Formula; Symmetry; System; Method; Remark; Surface energy [J/m²]
CePt4B(10-11) surface; #191; -; DFT-r2SCAN; -; 1.5
YZr3N(211) surface; #221; -; DFT-r2SCAN; -; 1.4
Li2CaPt3(10-11) surface; #191; -; DFT-r2SCAN; -; 1.1
Ca5Au3(102) surface; #140; -; DFT-r2SCAN; -; 0.6
HfGa2(116) surface; #141; -; DFT-r2SCAN; -; 1.3
AgGaTeSe; Cc; (221) surface; r²SCAN+rVV10; -; 0.5
InIrO4; P2/c; (010) surface; r²SCAN+rVV10; -; 1.5
Ta5GeSi2(114) surface; #140; -; DFT-r2SCAN; -; 2.6
YMg10Ag2(100) surface; #69; -; DFT-r2SCAN; -; 0.9
La2WN3; C2/m; (001) surface; DFT-r2SCAN; -; 1.3
CrRu3(10-10) surface; #194; -; DFT-r2SCAN; -; 2.7
Mo2Co3Si Laves phase(10-12) surface; -; no spin; DFT-PBEsol; -; 3.2
AgAuO2; P21/c; (100) surface; DFT-r2SCAN; -; 1.0
TiIrZn(10-10) surface; #164; -; DFT-r2SCAN; -; 1.8
PbO2(201) surface; #62; -; DFT-r2SCAN; -; 0.6
Ba2Mg15Al2(21-31) surface; #166; -; DFT-r2SCAN; -; 0.8
Ta3NbC4; Cmmm; (010) surface; DFT-r2SCAN; -; 1.6
CdSnBr4(40-1) surface; #12; -; r²SCAN+rVV10; -; 0.2
Fe3Al(110) surface; #225; -; DFT-r2SCAN; -; 2.1
Cs3Bi2I6Cl3(10-10) surface; #164; -; r²SCAN+rVV10; -; 0.2
NaGeN(10-10) surface; #186; -; DFT-r2SCAN; -; 1.0
KTl2BSe3; P21/m; (032) surface; r²SCAN+rVV10; -; 0.3
Sc2Fe3Si(11-22) surface; #194; -; DFT-r2SCAN; -; 2.0
Sc16MnAl47(100) surface; #139; -; DFT-r2SCAN; -; 1.6
Mg2InTaO6; R3; (10-17) surface; DFT-r2SCAN; -; 1.4
LaFe3Al2; Cmmm; (110) surface; DFT-r2SCAN; -; 1.4
BaPd2PbAs(110) surface; #129; -; DFT-r2SCAN; -; 0.7
Cu2CdGeTe4; I-42m; (001) surface; r²SCAN+rVV10; -; 0.5
Sr2GaSbO6(211) surface; #87; -; DFT-r2SCAN; may be polar; 1.4
CaAgF4(111) surface; #140; -; DFT-r2SCAN; -; 0.6
RbPt4Si4; I4/m; (100) surface; DFT-r2SCAN; perhaps lowered by a distortion; 0.9
Zr2Fe3Si; P63/mmc; (10-13) surface; DFT-r2SCAN; -; 2.4